Simulation summary

Sr3In2Ga9 (space group Immm, orthorhombic) by r2SCAN -> Drude plasma energy ħΩ_p 4.65 eV, v_F,rms 7.50 ×10⁵ m/s, ρλ 18.2 ×10⁻¹⁶ Ω m², smallest principal plasma frequency 4.23 eV, largest intraband plasma frequency 4.99 eV, ρ_0λ along the best axis 16.9 ×10⁻¹⁶ Ω m²
Ca2SCl2 (space group R-3m, rhombohedral) by r²SCAN+SOC -> magnitude of the valence-band spin splitting 0.00 meV, valence-band spin-splitting strength α_v 0.00 eV Å, spin splitting of the conduction band 0.00 meV, spin-splitting strength α in the conduction band 0.00 eV Å
Mg5PtAu2 (space group Pbam, orthorhombic) by r2SCAN -> Pt 5d partial density of states at the Fermi level per eV per Pt atom 0.20, Au 5d partial density of states at the Fermi level per eV per Au atom 0.044
Gd2Cu2O2TeS (space group P4mm) by r2SCAN -> Bader volume averaged over Gd sites 15.6 Å3, Bader volume averaged over Cu sites 13.3 Å3, Bader volume averaged over O sites 12.5 Å3, Bader volume averaged over Te sites 32.8 Å3, Bader volume averaged over S sites 22.1 Å3
Hf3VSe8 (space group R-3m, rhombohedral) by r²SCAN+rVV10 -> ⟨q_Bader⟩(Hf) 2.06 e, ⟨q_Bader⟩(V) 1.46 e, ⟨q_Bader⟩(Se) -0.95 e
C7H13N3O5 (space group P2_1, monoclinic) by r²SCAN+rVV10 -> nearest-neighbour H–O distance 0.98 Å, nearest-neighbour C–H distance 1.08 Å, d_NN(N–N) 1.14 Å, nearest-neighbour C–O distance 1.39 Å
Au2InTe (space group P4/mmm, tetragonal) by r2SCAN -> DOS at the Fermi level (SOC included) 0.38 per eV per atom
YbSn3 (space group Pm-3m, cubic) by r2SCAN -> optical dielectric constant (real part, 633 nm) -26, imaginary part of the dielectric function at 633 nm 26
NaAlSeS (space group Cc, monoclinic) by r2SCAN -> electron density-of-states effective mass 0.28 mₑ, effective density of states for electrons at room temperature 3.6e+18 cm⁻³, energy separation to the next conduction band 0.43 eV, effective mass of holes 1.8 mₑ, hole DOS mass m_dh 3.6 mₑ, hole effective density of states (Nv) at room temperature 1.7e+20 cm⁻³
BaTi3(BO3)4 (space group C2, monoclinic) by r²SCAN+U shifted to the HSE06 gap -> RI (long-wavelength limit) 2.01, optical dielectric constant 4.04, n(589 nm) 1.81, birefringence in the long-wavelength limit 0.110, birefringence value (Δn) at λ = 589 nm 0.335, lowest photon energy with direct absorption coefficient α_dir ≥ 1 μm⁻¹ 1.54 eV
Sc6RuP2 (space group P-62m, hexagonal) by r2SCAN -> wavelength of the reflectance dip 540 nm, dip reflectance 36 %
Pt2AuIn4 (space group R-3m, rhombohedral) by r2SCAN -> imaginary part of the interband dielectric function at 0.5 eV 72, imaginary part of the interband dielectric function at 0.75 eV 47, imaginary part of the interband dielectric function at 1 eV 35, imaginary part of the interband dielectric function at 1.25 eV 18, imaginary part of the interband dielectric function at 1.5 eV 12, imaginary part of the interband dielectric function at 2 eV 9.4
AuVSe2 (space group P6_3/mmc, hexagonal) by r2SCAN -> Au 5d orbital occupancy per atom 9.6, barycentre of the filled part of the Au 5d band referenced to the valence band edge E_v -3.59 eV, V 3d orbital occupancy per atom 3.8, barycentre of the filled part of the V 3d band referenced to the valence band edge E_v -1.91 eV, Se 4p orbital occupancy per atom 4.5, barycentre of the filled part of the Se 4p band referenced to the valence band edge E_v -3.76 eV
Cs3KSb2O5 (space group Cm) by HSE06 -> calculated minimum direct band gap 3.99 eV, bandgap calculated with spin–orbit coupling (SOC) 3.93 eV, calculated direct band gap with SOC 3.96 eV
La2CuGa (space group Pmmn, orthorhombic) by r2SCAN -> Drude plasma energy ħΩ_p 2.27 eV, v_F,rms 2.93 ×10⁵ m/s, ρλ 31.1 ×10⁻¹⁶ Ω m², smallest principal plasma frequency 2.11 eV, largest intraband plasma frequency 2.48 eV, ρ_0λ along the best axis 28.4 ×10⁻¹⁶ Ω m²
IrPdPt (space group C2/m, monoclinic) by r2SCAN -> absorption cross section per particle volume (C_abs/V) for a small sphere immersed in water, 400 to 700 nm 8.2 μm²/μm³, absorption cross section per particle volume (C_abs/V) for a small sphere immersed in water, 700 to 1350 nm 1.6 μm²/μm³